Simulation summary

| Crystal | System | Theory | Remark | Thermochemical threshold energy at 0 K [eV] |
|---|---|---|---|---|
| ionizing electron–(CF3)2CO collision in the gas phase that yields the CF3CO cation, a neutral CF3 fragment and 2 free electrons | parent molecule: hexafluoroacetone | r2SCAN-D4//ωB97X-D3(BJ) | - | 11.95 |
| gas-phase ion-pair formation e⁻ + Me-amd → CH3NC(CH3)N⁺ (rearranged) + CH3⁻ + e⁻ | parent molecule: the neutral radical of the N,N'-dimethylacetamidinato ligand | PBE0-D3(BJ)//ωB97X-D3(BJ) | not checked against measurements | 9.81 |
| gas-phase dissociative electron attachment e⁻ + ZnEt(iBu) → Zn(iBu) + C2H5⁻ | - | B2GP-PLYP-D3(BJ)//ωB97X-D3(BJ) | not checked against measurements | 3.11 |
| ionizing electron–MoO(OH) collision in the gas phase that yields the MoO cation, a neutral OH fragment and 2 free electrons | - | r2SCAN-D4//ωB97X-D3(BJ) | not checked against measurements; a ground state's spin is unsure | 12.56 |
| gas-phase ion-pair formation e⁻ + SnMe3(Me-amd) → SnMe2(Me-amd)⁺ + CH3⁻ + e⁻ | Me-amd: N,N'-dimethylacetamidinato | B2GP-PLYP-D3(BJ)//ωB97X-D3(BJ) | not checked against measurements | 7.61 |
| gas-phase dissociative ionization e⁻ + PMe2(SMe) → PMe2 + SMe⁺ + 2 e⁻ | - | ωB97M-V//ωB97X-D3(BJ) | not checked against measurements | 12.07 |
| gas-phase dissociative ionization e⁻ + Nb(NtBu)H → Nb(NtBu)⁺ + H + 2 e⁻ | - | ωB97M-V//ωB97X-D3(BJ) | not checked against measurements | 9.15 |
| I-atom loss on electron ionization of gaseous CH2I2 (products: CH2I⁺ + I + 2 e⁻) | - | CCSD(T)//ωB97X-D3(BJ) | - | 10.36 |
| gas-phase dissociative ionization e⁻ + GeMe3(OH) → GeMe3 + OH⁺ + 2 e⁻ | - | PBE0-D3(BJ)//ωB97X-D3(BJ) | not checked against measurements | 17.36 |
| gas-phase DEA reaction CCl3Br + e⁻ → CCl2Br + Cl⁻ | - | PBE0-D3(BJ)//ωB97X-D3(BJ) | not checked against measurements | -0.74 |
| the gas-phase dissociative ionization e⁻ + SeO2(OH) → SeO2⁺ + OH + 2 e⁻ | - | ωB97M-V//ωB97X-D3(BJ) | not checked against measurements | 12.61 |
| electron-attachment-induced NH2 loss from gas-phase Bi(NH2)3 giving Bi(NH2)2⁻ | - | CCSD(T)//ωB97X-D3(BJ) | not checked against measurements | 1.34 |
| gas-phase dissociative ionization e⁻ + PHEt → PH + C2H5⁺ + 2 e⁻ | - | r2SCAN-D4//ωB97X-D3(BJ) | not checked against measurements | 10.87 |
| gas-phase dissociative electron attachment e⁻ + GeMe3(OPh) → GeMe3 + OPh⁻ | - | PBE0-D3(BJ)//ωB97X-D3(BJ) | not checked against measurements | 1.06 |
| gas-phase ion-pair formation e⁻ + SnMe3(NHtBu) → SnMe3⁻ + NHtBu⁺ (rearranged) + e⁻ | - | ωB97M-V//ωB97X-D3(BJ) | not checked against measurements | 6.43 |
| the gas-phase dissociative ionization e⁻ + CH2=CMeCOOMe → CH3OCO + CH3CCH2⁺ + 2 e⁻ | parent molecule: methyl methacrylate | PBE0-D3(BJ)//ωB97X-D3(BJ) | - | 11.75 |
| gas-phase formation of the bare Ti⁺ ion via e⁻ + Ti(NH2) → Ti⁺ + NH2 + 2e⁻ | - | ωB97M-V//ωB97X-D3(BJ) | not checked against measurements; unsure, as CCSD(T) disagrees | 9.87 |
| gas-phase ion-pair formation e⁻ + YCl2(OMe) → YCl2⁺ + OCH3⁻ + e⁻ | - | CCSD(T)//ωB97X-D3(BJ) | not checked against measurements | 10.26 |
| gas-phase ion-pair dissociation e⁻ + SiHF2 → SiF2⁺ + H⁻ + e⁻ | - | ωB97M-V//ωB97X-D3(BJ) | not checked against measurements | 11.58 |
| gas-phase dissociative ionization e⁻ + Cu(acac)(NCMe) → Cu(NCMe)⁺ + acac + 2 e⁻ | NCMe: acetonitrile, acac: acetylacetonato | PBE0-D3(BJ)//ωB97X-D3(BJ) | not checked against measurements | 9.66 |
| electron-induced ion-pair dissociation of gaseous Mn2(CO)10 into Mn(CO)5⁺ and Mn(CO)5⁻ | - | PBE0-D3(BJ)//ωB97X-D3(BJ) | not checked against measurements | 6.69 |
| the gas-phase dissociative ionization e⁻ + TaCl3(OH) → TaCl2(OH)⁺ + Cl + 2 e⁻ | - | CCSD(T)//ωB97X-D3(BJ) | not checked against measurements | 11.37 |
| reaction Te(CF3)2(g) + e⁻ → Te(CF3)(g) + CF3⁺(g) + 2e⁻ | - | ωB97M-V//ωB97X-D3(BJ) | not checked against measurements | 11.10 |
| ion-pair production in the gas phase (e + Pd(CO)4 → CO⁺ + Pd(CO)3⁻ + e) | - | r2SCAN-D4//ωB97X-D3(BJ) | not checked against measurements | 13.21 |